DFT results

Ag2GaAlO4 (P-3m1) was studied in r2SCAN, where its εs equals 10.